{"compound": "Hf0.5Zr0.5O2 in the monoclinic P21/c phase", "system": "clamped to the polar phase's (011) plane at +2% biaxial strain, in its own lowest orientation, one quasi-random Hf16Zr16O64 cell", "method": "r²SCAN+rVV10", "remark": "not checked against measurements", "energy referenced to the polar Pca21 film [meV per formula unit]": 22.6}
{"compound": "ZrO2 in the tetragonal P42/nmc structure with Al replacing 12.5% of the cations, charge-balanced by vacancies on 3.12% of the O sites", "system": "clamped to the polar phase's (111) plane at +2% biaxial strain, in its own lowest orientation, one quasi-random Zr28Al4O62 cell", "method": "DFT-LDA", "remark": "the same calculation in r2SCAN+rVV10 missed its lab check; the polar phase is strongly distorted; the tetragonal cell is distorted, and is tetragonal only on average", "energy referenced to the polar Pca21 film [meV per formula unit]": -23.2}
{"compound": "antipolar orthorhombic (Pbca) HfO2 with Mg on 6.25% of the cation sites and compensating vacancies on 3.12% of the O sites", "system": "clamped to the polar phase's (001) plane at -2% biaxial strain, in its own lowest orientation, one quasi-random Hf30Mg2O62 cell", "method": "DFT (PBEsol)", "remark": "not checked against measurements", "energy referenced to the polar Pca21 film [meV per formula unit]": -40.7}
{"compound": "Ce-substituted Hf0.5Zr0.5O2 with the tetragonal P42/nmc structure and an Ce cation fraction of 12.5%", "system": "clamped to the polar phase's (111) plane at -2% biaxial strain, in its own lowest orientation, one quasi-random Hf14Zr14Ce4O64 cell", "method": "r²SCAN+rVV10", "remark": "this method missed its lab check; the tetragonal cell is distorted, and is tetragonal only on average", "energy referenced to the polar Pca21 film [meV per formula unit]": 9.6}
{"compound": "ZrO2 in the monoclinic P21/c phase", "system": "clamped to the polar phase's (101) plane at +2% biaxial strain, in its own lowest orientation", "method": "DFT (PBEsol)", "remark": "not checked against measurements", "energy referenced to the polar Pca21 film [meV per formula unit]": 7.6}
{"compound": "ZrO2 in the tetragonal P42/nmc structure with Zn replacing 3.12% of the cations, charge-balanced by vacancies on 1.56% of the O sites", "system": "clamped to the polar phase's (111) plane at 0% biaxial strain, in its own lowest orientation, one quasi-random Zr31ZnO63 cell", "method": "DFT (PBEsol)", "remark": "the same calculation in r2SCAN+rVV10 missed its lab check", "energy referenced to the polar Pca21 film [meV per formula unit]": 13.0}
{"compound": "HfO2 in the tetragonal P42/nmc structure with La replacing 6.25% of the cations, charge-balanced by vacancies on 1.56% of the O sites", "system": "clamped to the polar phase's (111) plane at +1% biaxial strain, in its own lowest orientation, one quasi-random Hf30La2O63 cell", "method": "HSE06 on r²SCAN+rVV10 geometries", "remark": "the same calculation in r2SCAN+rVV10 missed its lab check; the tetragonal cell is distorted, and is tetragonal only on average", "energy referenced to the polar Pca21 film [meV per formula unit]": 22.0}
{"compound": "HfO2 in the tetragonal P42/nmc structure with Y replacing 6.25% of the cations, charge-balanced by vacancies on 1.56% of the O sites", "system": "clamped to the polar phase's (001) plane at +3% biaxial strain, in its own lowest orientation, one quasi-random Hf30Y2O63 cell", "method": "r²SCAN+rVV10", "remark": "this method missed its lab check; the tetragonal cell is distorted, and is tetragonal only on average", "energy referenced to the polar Pca21 film [meV per formula unit]": -0.6}
{"compound": "HfO2 in the tetragonal P42/nmc structure with Gd replacing 6.25% of the cations, charge-balanced by vacancies on 1.56% of the O sites", "system": "clamped to the polar phase's (111) plane at +2% biaxial strain, in its own lowest orientation, one quasi-random Hf30Gd2O63 cell", "method": "DFT (PBEsol)", "remark": "the same calculation in r2SCAN+rVV10 missed its lab check; the tetragonal cell is distorted, and is tetragonal only on average", "energy referenced to the polar Pca21 film [meV per formula unit]": 6.3}
{"compound": "Pca2₁ HfO2 with 6.25% Ca on cation sites, compensated by vacancies on 3.12% of O sites", "system": "clamped to the polar phase's (111) plane at -2% biaxial strain, in its own lowest orientation, one quasi-random Hf30Ca2O62 cell", "method": "DFT (PBEsol)", "remark": "not checked against measurements", "energy referenced to the polar Pca21 film [meV per formula unit]": 0.0}
{"compound": "HfO2 in the tetragonal P42/nmc structure with Ba replacing 6.25% of the cations, charge-balanced by vacancies on 3.12% of the O sites", "system": "clamped to the polar phase's (001) plane at 0% biaxial strain, in its own lowest orientation, one quasi-random Hf30Ba2O62 cell", "method": "HSE06 on r²SCAN+rVV10 geometries", "remark": "the same calculation in r2SCAN+rVV10 missed its lab check; the tetragonal cell is distorted, and is tetragonal only on average", "energy referenced to the polar Pca21 film [meV per formula unit]": 14.9}
{"compound": "antipolar orthorhombic Pbca ZrO2 with an uncompensated oxygen-vacancy concentration of 3.12% of O sites", "system": "clamped to the polar phase's (111) plane at +2% biaxial strain, in its own lowest orientation, Zr32O62 cell", "method": "DFT (PBEsol)", "remark": "not checked against measurements", "energy referenced to the polar Pca21 film [meV per formula unit]": -2.8}
{"compound": "Sr-doped antipolar orthorhombic Pbca Hf0.5Zr0.5O2 with 3.12% Sr on the cation sites and 1.56% charge-compensating O vacancies on the O sites", "system": "clamped to the polar phase's (001) plane at +2% biaxial strain, in its own lowest orientation, one quasi-random Zr16Hf15SrO63 cell", "method": "r2SCAN meta-GGA", "remark": "not checked against measurements", "energy referenced to the polar Pca21 film [meV per formula unit]": -23.8}
{"compound": "antipolar orthorhombic Pbca Hf0.5Zr0.5O2 with an uncompensated oxygen-vacancy concentration of 1.56% of O sites", "system": "clamped to the polar phase's (111) plane at -2% biaxial strain, in its own lowest orientation, one quasi-random Hf16Zr16O63 cell", "method": "r²SCAN+rVV10", "remark": "not checked against measurements", "energy referenced to the polar Pca21 film [meV per formula unit]": -23.3}
{"compound": "monoclinic P21/c HfO2 doped with 6.25% Sn on the cation sites", "system": "clamped to the polar phase's (111) plane at -2% biaxial strain, in its own lowest orientation, one quasi-random Hf30Sn2O64 cell", "method": "HSE06 on r²SCAN+rVV10 geometries", "remark": "not checked against measurements; the monoclinic phase is strongly distorted", "energy referenced to the polar Pca21 film [meV per formula unit]": -36.4}
{"compound": "tetragonal (P42/nmc) Hf0.5Zr0.5O2 with Sr on 6.25% of the cation sites and compensating vacancies on 3.12% of the O sites", "system": "clamped to the polar phase's (001) plane at -2% biaxial strain, in its own lowest orientation, one quasi-random Hf15Zr15Sr2O62 cell", "method": "r2SCAN meta-GGA", "remark": "the same calculation in r2SCAN+rVV10 missed its lab check; the tetragonal cell is distorted, and is tetragonal only on average", "energy referenced to the polar Pca21 film [meV per formula unit]": -17.9}
{"compound": "polar orthorhombic (Pca21) ZrO2 with Ga on 6.25% of the cation sites and compensating vacancies on 1.56% of the O sites", "system": "clamped to the polar phase's (001) plane at +3% biaxial strain, in its own lowest orientation, one quasi-random Zr30Ga2O63 cell", "method": "DFT (PBEsol)", "remark": "not checked against measurements; the polar phase is strongly distorted", "energy referenced to the polar Pca21 film [meV per formula unit]": -17.0}
{"compound": "antipolar o-Hf0.5Zr0.5O2 (Pbca) with Sn substituted at 6.25% of the cation sites", "system": "clamped to the polar phase's (111) plane at 0% biaxial strain, in its own lowest orientation, one quasi-random Hf15Zr15Sn2O64 cell", "method": "r²SCAN+rVV10", "remark": "not checked against measurements", "energy referenced to the polar Pca21 film [meV per formula unit]": -14.4}
{"compound": "polar orthorhombic (Pca21) Hf0.5Zr0.5O2 with Lu on 6.25% of the cation sites and compensating vacancies on 1.56% of the O sites", "system": "clamped to the polar phase's (001) plane at +2% biaxial strain, in its own lowest orientation, one quasi-random Hf15Zr15Lu2O63 cell", "method": "DFT-LDA", "remark": "not checked against measurements", "energy referenced to the polar Pca21 film [meV per formula unit]": -13.4}
{"compound": "polar Pca2₁ phase of ZrO2 doped with N on 3.12% of anion sites and compensated by vacancies on 1.56% of O sites", "system": "clamped to the polar phase's (001) plane at -2% biaxial strain, in its own lowest orientation, Zr32O61N2 cell", "method": "r²SCAN+rVV10", "remark": "not checked against measurements", "energy referenced to the polar Pca21 film [meV per formula unit]": -26.3}
{"compound": "monoclinic (P21/c) Hf0.5Zr0.5O2 with Gd on 12.5% of the cation sites and compensating vacancies on 3.12% of the O sites", "system": "clamped to the polar phase's (001) plane at -2% biaxial strain, in its own lowest orientation, one quasi-random Hf14Zr14Gd4O62 cell", "method": "r2SCAN meta-GGA", "remark": "not checked against measurements", "energy referenced to the polar Pca21 film [meV per formula unit]": -11.3}
{"compound": "antipolar orthorhombic (Pbca) Hf0.5Zr0.5O2 with Be on 3.12% of the cation sites and compensating vacancies on 1.56% of the O sites", "system": "clamped to the polar phase's (001) plane at 0% biaxial strain, in its own lowest orientation, one quasi-random Zr16Hf15BeO63 cell", "method": "DFT (PBEsol)", "remark": "not checked against measurements", "energy referenced to the polar Pca21 film [meV per formula unit]": -4.1}
{"compound": "lanthanum and tantalum co-doped tetragonal-phase ZrO2 (P42/nmc), at 6.25% and 6.25% of cation sites, respectively", "system": "clamped to the polar phase's (001) plane at -2% biaxial strain, in its own lowest orientation, one quasi-random Zr28La2Ta2O64 cell", "method": "r2SCAN meta-GGA", "remark": "the same calculation in r2SCAN+rVV10 missed its lab check", "energy referenced to the polar Pca21 film [meV per formula unit]": -2.5}
{"compound": "Pca2₁ HfO2 with 3.12% Be on cation sites, compensated by vacancies on 1.56% of O sites", "system": "clamped to the polar phase's (111) plane at -2% biaxial strain, in its own lowest orientation, one quasi-random Hf31BeO63 cell", "method": "r²SCAN+rVV10", "remark": "not checked against measurements", "energy referenced to the polar Pca21 film [meV per formula unit]": 0.0}
{"compound": "polar orthorhombic (Pca21) Hf0.5Zr0.5O2 with Ti on 12.5% of the cation sites", "system": "clamped to the polar phase's (001) plane at -2% biaxial strain, in its own lowest orientation, one quasi-random Hf14Zr14Ti4O64 cell", "method": "r2SCAN meta-GGA", "remark": "not checked against measurements", "energy referenced to the polar Pca21 film [meV per formula unit]": -10.8}
{"compound": "HfO2 (Pbcn, SG 60) with neodymium at 6.25% of cation sites, charge neutrality being kept by oxygen vacancies at 1.56% of oxygen sites", "system": "clamped to the polar phase's (111) plane at +2% biaxial strain, in its own lowest orientation, one quasi-random Hf30Nd2O63 cell", "method": "r2SCAN meta-GGA", "remark": "not checked against measurements", "energy referenced to the polar Pca21 film [meV per formula unit]": 25.0}
{"compound": "monoclinic (P21/c) Hf0.5Zr0.5O2 with Zn on 3.12% of the cation sites and compensating vacancies on 1.56% of the O sites", "system": "clamped to the polar phase's (001) plane at 0% biaxial strain, in its own lowest orientation, one quasi-random Zr16Hf15ZnO63 cell", "method": "r2SCAN meta-GGA", "remark": "not checked against measurements", "energy referenced to the polar Pca21 film [meV per formula unit]": -45.7}
{"compound": "antipolar orthorhombic (Pbca) HfO2 with Er on 6.25% of the cation sites and compensating vacancies on 1.56% of the O sites", "system": "clamped to the polar phase's (001) plane at 0% biaxial strain, in its own lowest orientation, one quasi-random Hf30Er2O63 cell", "method": "DFT-LDA", "remark": "not checked against measurements", "energy referenced to the polar Pca21 film [meV per formula unit]": -10.8}
{"compound": "HfO2 in the tetragonal P42/nmc structure with Lu replacing 6.25% of the cations, charge-balanced by vacancies on 1.56% of the O sites", "system": "clamped to the polar phase's (111) plane at -2% biaxial strain, in its own lowest orientation, one quasi-random Hf30Lu2O63 cell", "method": "DFT (PBEsol)", "remark": "the same calculation in r2SCAN+rVV10 missed its lab check; the tetragonal cell is distorted, and is tetragonal only on average", "energy referenced to the polar Pca21 film [meV per formula unit]": 20.1}
{"compound": "polar orthorhombic (Pca21) HfO2 with Ce on 12.5% of the cation sites", "system": "clamped to the polar phase's (001) plane at -2% biaxial strain, in its own lowest orientation, one quasi-random Hf28Ce4O64 cell", "method": "r2SCAN meta-GGA", "remark": "not checked against measurements", "energy referenced to the polar Pca21 film [meV per formula unit]": -23.6}
{"compound": "polar orthorhombic (Pca21) ZrO2 with Ti on 12.5% of the cation sites", "system": "clamped to the polar phase's (111) plane at +2% biaxial strain, in its own lowest orientation, one quasi-random Zr28Ti4O64 cell", "method": "DFT-LDA", "remark": "not checked against measurements; the polar phase is strongly distorted; the best-oriented polar phase is strongly distorted", "energy referenced to the polar Pca21 film [meV per formula unit]": 0.0}
{"compound": "O-deficient orthorhombic Pca2_1 Hf0.5Zr0.5O2 with uncompensated vacancies on 3.12% of the O sites", "system": "clamped to the polar phase's (001) plane at -2% biaxial strain, in its own lowest orientation, one quasi-random Hf16Zr16O62 cell", "method": "DFT-LDA", "remark": "not checked against measurements", "energy referenced to the polar Pca21 film [meV per formula unit]": -20.7}